DFT results

When a bilayer of boron phosphide on MoSSe (S-Mo-Se from the bottom) in AbA Bc stacking (registry given bottom first, anions in caps, strained to a shared lattice constant a) is calculated with HSE06-D3(BJ) on r2SCAN+rVV10 geometries (remark: not checked against measurements), the electrostatic potential step (vacuum above minus below) is 910.6 mV.
We ran rev-vdW-DF2 on a bilayer of SnSSe (Se-Sn-S from the bottom) on ZrSe2 in AbC AbC stacking (sites lettered from the bottom, anions in capitals, strained to a common lattice) (remark: not checked against measurements) and found that its electrostatic potential step (vacuum above minus below) is -338.4 mV, its interlayer shear mode of rigid layers is 17.1 cm-1 and its interlayer breathing mode of rigid layers is 32.0 cm-1.
When a bilayer of GaSe-type Ga2SSe (S-Ga-Ga-Se from the bottom) on SnS2 in AbC BccB stacking (registry given bottom first, anions in caps, strained to a shared lattice constant a) is calculated with optB86b-vdW (remark: not checked against measurements), the electrostatic potential step (vacuum above minus below) is 317.8 mV, the interlayer shear mode of rigid layers is 16.4 cm-1 and the interlayer breathing mode of rigid layers is 30.8 cm-1.
We ran HSE06-D3(BJ) on r2SCAN+rVV10 geometries on a bilayer of GaSe-type GaInS2 (S-Ga-In-S from the bottom) on PtSe2 in AbC BaaB stacking (registry given bottom first, anions in caps, strained to a shared lattice constant a) (remark: not checked against measurements) and found that its electrostatic potential step (vacuum above minus below) is -393.0 mV.
We ran rev-vdW-DF2 on an antiparallel ZnBr₂/HfSe₂ heterobilayer (CdI₂-type ZnBr₂ on top) in AbC BaC stacking (registry given bottom first, anions in caps, strained to a shared lattice constant a) (remark: not checked against measurements) and found that its electrostatic potential step (vacuum above minus below) is 49.0 mV, its interlayer shear mode of rigid layers is 11.3 cm-1 and its interlayer breathing mode of rigid layers is 27.3 cm-1.
We ran optB86b-vdW on a bilayer of GaSe-type GaInSe2 (Se-Ga-In-Se from the bottom) on SnSe2 in AbC CaaC stacking (registry given bottom first, anions in caps, strained to a shared lattice constant a) (remark: not checked against measurements) and found that its electrostatic potential step (vacuum above minus below) is -173.2 mV.
When a bilayer of GaSe-type Ga2SSe (S-Ga-Ga-Se from the bottom) on H-MoTe2 midway between AbA BaaB and AbA CbbC stacking (registry given bottom first, anions in caps, strained to a shared lattice constant a) is calculated with rev-vdW-DF2 (remark: not checked against measurements), the electrostatic potential step (vacuum above minus below) is 252.2 mV.
When a parallel bilayer of GaSe-type AlSe on PtSe2 midway between AbC AbbA and AbC BccB stacking (registry given bottom first, anions in caps, strained to a shared lattice constant a) is calculated with rev-vdW-DF2 (remark: not checked against measurements), the electrostatic potential step (vacuum above minus below) is 204.9 mV.
We ran rev-vdW-DF2 on a bilayer of GaSe-type Ga2SeTe (Se-Ga-Ga-Te from the bottom) on ZrSe2 in AbC BccB stacking (registry given bottom first, anions in caps, strained to a shared lattice constant a) (remark: not checked against measurements; rough, as the gap is nearly or fully closed) and found that its electrostatic potential step (vacuum above minus below) is 376.0 mV, its interlayer shear mode of rigid layers is 10.7 cm-1 and its interlayer breathing mode of rigid layers is 27.0 cm-1.
When PtSSe (S-Pt-Se upward) on ZrS₂, AbC BaC stacked heterobilayer (registry given bottom first, anions in caps, strained to a shared lattice constant a) is calculated with rev-vdW-DF2 (remark: not checked against measurements), the electrostatic potential step (vacuum above minus below) is 514.8 mV, the interlayer shear mode of rigid layers is 16.5 cm-1 and the interlayer breathing mode of rigid layers is 32.7 cm-1.
We ran rev-vdW-DF2 on a bilayer of GaSe-type In2SeTe (Se-In-In-Te from the bottom) in AbbA CaaC stacking (sites lettered from the bottom, anions in capitals) (remark: not checked against measurements) and found that its electrostatic potential step (vacuum above minus below) is 519.6 mV, its interlayer shear mode of rigid layers is 11.8 cm-1 and its interlayer breathing mode of rigid layers is 21.3 cm-1.
When a bilayer of BiTeBr (Te-Bi-Br from the bottom) on BiTeBr (Br-Bi-Te from the bottom) in AcB CaB stacking (sites labeled bottom to top, uppercase for anions and lowercase for cations) is calculated with HSE06-D3(BJ) on r2SCAN+rVV10 geometries (remark: not checked against measurements), the electrostatic potential step (vacuum above minus below) is -33.2 mV.